Crystal & Space group & System & Functional & Remark & Result & experiment \\
\hline
ZrVGe (zirconium vanadium germanide) & I4/mmm & - & r2SCAN+rVV10 & - & V/N 16.7 Å3/atom & - \\
intermetallic Co$_{2}$AgAl$_{4}$ (11$\bar{2}$0) surface & R3m & 5.6 Å slab & DFT (PBEsol) & - & mean density of states in a window of roughly ±0.2 eV centred on E$_{F}$ 0.797 states/eV per atom; spin polarization P close to the Fermi level -38.30 %; maximum spin magnetic moment on a single atom 1.497 μB & - \\
double perovskite Ca$_{2}$OsInO$_{6}$ & - & neutral calcium vacancy defect, 40-atom simulation cell, with respect to the elemental phases & MS-B86bl & not the ground state; doubtful: it includes the strain energy of another functional's geometry & E$_{f}$ 5.89 eV & - \\
TiCoP (titanium cobalt phosphide) & Pnma & - & OFR2 & - & mean density of states in a window of roughly ±0.4 eV centred on E$_{F}$ 0.461 states/eV per atom & - \\
L11 AuCu (10$\bar{1}$0) surface & - & 12.2 Å slab & DFT (PBEsol) & - & E$_{vac}$ − E$_{F}$ 4.95 eV & - \\
Mn2Fe10Pt2CoNi & Imm2 & - & DFT (PBEsol) & - & net spin moment 2.23 μ_B/atom & - \\
zirconium monosulfide & P4/nmm & zirconium-site tungsten, 25% W doping & DFT (PBEsol) & doubtful: the average over energy may be far from the value at the Fermi level itself, and can even change the other way & mean density of states in a window of roughly ±0.4 eV centred on E$_{F}$ 0.698 states/eV per atom & - \\
Mg2Sc6CO & Fm-3m & - & vdW-DF2 & - & mean density of states in a window of roughly ±0.4 eV centred on E$_{F}$ 0.938 states/eV per atom & - \\
terbium hexaboride & Pm$\bar{3}$m & terbium-site lanthanum, 1/4 substitution & HISS & doubtful: the cells may be in different spin or electronic states, so their differences needn't come from the stated change & mean density of states in a window of roughly ±0.4 eV centred on E$_{F}$ 0.293 states/eV per atom; spin polarization P close to the Fermi level -80.76 %; M$_{tot}$ per cell 15.92 μB; maximum spin magnetic moment on a single atom 5.341 μB & - \\
intermetallic Ti$_{3}$WIr$_{2}$ & - & thin film exposing the (110) face, roughly 9 Å in thickness, corresponding to a {110} face of the cubic parent & DFT (PBEsol) & - & lattice parameter a 4.394 Å; cell length b 9.246 Å; average distance from each atom to its closest neighbor 2.608 Å; geometric thickness (center to center of the outermost atoms) 6.743 Å & - \\
intermetallic La$_{2}$YSc (11$\bar{2}$0) surface & R3m & 5.3 Å slab & r2SCAN+SOC & - & mean density of states in a window of roughly ±0.2 eV centred on E$_{F}$ 1.855 states/eV per atom & - \\
intermetallic Pd$_{15}$AuIn$_{4}$ & P4/mmm & neutral palladium vacancy defect (site 1 of 6), 40-atom simulation cell, with respect to the elemental phases & r2SCAN+rVV10 & - & E$_{f}$ 1.22 eV & - \\
PbSbO2I & - & (110) film, about 11 Å thick (on the ordered crystal's own axes), with Cl for the outermost I & DFT (PBEsol) & - & CBM depth below vacuum 3.33 eV & - \\
Zr$_{4}$C$_{2}$SbAs & P$\bar{6}$m2 & neutral zirconium-on-arsenic antisite defect, 32-atom simulation cell, with respect to the elemental phases & r2SCAN meta-GGA & - & E$_{f}$ 4.55 eV & - \\
Ti$_{2}$ZnN (titanium zinc nitride) & - & thin film exposing the (10$\bar{1}$0) face, ~13 Å thick, outermost Ti replaced by Cr & DFT (PBEsol) & - & E$_{vac}$ − E$_{F}$ 3.71 eV & - \\
Mn$_{2}$ZnO$_{6}$ (manganese zinc oxide) & P$\bar{3}$1m & (10$\bar{1}$1) slab, 11.9 Å slab & PET-OMat-S (machine-learned potential) & - & γ$_{surf}$ 0.67 J/m2 & - \\
La2Cu6P3 & P31m & - & DFT-LDA & - & mean density of states in a window of roughly ±0.4 eV centred on E$_{F}$ 0.396 states/eV per atom & - \\
intermetallic MoNi$_{2}$Al & P4/mmm & - & MACE-MPA-0 (machine-learned potential) & - & polycrystalline shear modulus in the Voigt-Reuss-Hill approximation 88.31 GPa; E$_{VRH}$ 232.1 GPa; c$_{11}$ 296.1 GPa; c$_{12}$ 159.3 GPa; c$_{13}$ 173.1 GPa; c$_{33}$ 270.1 GPa & - \\
Si$_{2}$SO$_{3}$ & C2 & - & RPA@r2SCAN & - & E$_{f}$ -2.44 eV atom⁻¹ & - \\
ordered W$_{0.25}$Mo$_{0.75}$P$_{1.5}$As$_{0.5}$ & Cm & neutral tungsten-on-arsenic antisite defect (next to 3 Mo and 1 P), 36-atom simulation cell, with respect to the elemental phases & DFT (PBEsol) & - & E$_{f}$ 3.52 eV & - \\
ordered Mg$_{0.5}$Hg$_{0.5}$I & - & thin film exposing the (11$\bar{2}$0) face, thickness ≈ 8 Å, indices referred to the ordered cell & HSE06+D3(BJ) & - & calculated direct band gap 2.481 eV & - \\
HfZrNb2N4 & P3m1 & Bi substituting for Nb (site 1 of 2), 1 in 8 & r2SCAN meta-GGA & - & ΔE$_{sub}$ 6.53 eV & - \\
Lu2O3 & R-3c & - & HSE03 & - & calculated band-gap energy 5.62 eV & Lu2O3 (Ia-3): band gap = 5.5 eV \\
intermetallic Nb$_{2}$V$_{3}$Fe & R$\bar{3}$m & iron-site osmium, 1/4 substitution & MS-B86bl & doubtful: it includes the strain energy of another functional's geometry & ΔE$_{sub}$ -0.90 eV & - \\
magnesium boronitride & P4/mmm & magnesium-site beryllium (4-fold site), 1/12 substitution & LAK & doubtful: it includes the strain energy of another functional's geometry & ΔE$_{sub}$ 0.90 eV & - \\
intermetallic Au$_{3}$Ag$_{3}$In$_{2}$ (11$\bar{2}$0) surface & P3m1 & 7.4 Å slab & HSE06 hybrid DFT & - & E$_{vac}$ − E$_{F}$ 4.21 eV & - \\
monoclinic Y₄SiPTe₂ & P2/m, No. 10 & - & DFT (PBEsol) & - & bulk modulus K 73 GPa & - \\
strontium orthogermanate & Ama2 & oxygen-site sulfur (site 1 of 3), 1/24 substitution & DFT (PBEsol) & doubtful: the cells may differ in a second way, such as a distortion that only some of them made, so their differences needn't come from the stated change & lattice volume change on a per-atom basis 5.401 % & - \\
Bi$_{2}$SO$_{6}$ & C2/c & - & r2SCAN meta-GGA & - & orientationally averaged effective hole mass (harmonic average) 1.349 m0 & - \\
Ba$_{2}$Ag$_{2}$CoO$_{2}$Se$_{2}$ (100) surface & I4/mmm & 4.0 Å slab & DFT-LDA & - & net spin moment 0.31 μ_B/atom & - \\
ZrMoO$_{5}$ (zirconium molybdenum oxide) & C2/c & oxygen-site nitrogen (site 2 of 3), 5% N doping & SCAN0 & - & calculated energy gap between occupied and unoccupied states 3.818 eV; M$_{tot}$ per cell 1 μB; maximum spin magnetic moment on a single atom 0.716 μB & - \\
Y$_{3}$N$_{2}$ (yttrium nitride) & R$\bar{3}$m & (11$\bar{2}$0) slab, 3.5 Å slab & HSE06 hybrid DFT & doubtful: it includes the strain energy of another functional's geometry & γ$_{surf}$ 0.93 J/m2 & - \\